We ran r2SCAN on LaY2Ir9 [R-3m] and found that its cell volume per atom is 17.8 Å³/atom.
We ran r2SCAN on Li5Ba2Zr3N7 [R3m] and found that its density is 5.40 g/cm^3, its formation energy ΔE_cp relative to the most competing phases is 117 meV/atom, its crystal binding energy relative to isolated atoms is 4.80 eV per atom and its D(E_F) is 0.05 per eV per atom.